| compound | symmetry | case | theory | result |
|---|---|---|---|---|
| ReSSe | P$\bar{6}$m2, No. 187 | - | PBE+D3(BJ) | DOS near E$_F$ (about ±0.2 eV) 0.849 states/eV per atom; G$_{VRH}$ 31.31 GPa; E$_{VRH}$ 73.01 GPa; elastic constant C$_{11}$ 86.43 GPa; elastic constant C$_{12}$ -9.23 GPa; elastic constant C$_{13}$ 26.21 GPa |
| TiRuC (titanium ruthenium carbide) | P$\bar{6}$2m, No. 189 | lattice parameters set to ZrRuC values | vdW-DF | DOS near E$_F$ (about ±0.2 eV) 0.697 states/eV per atom |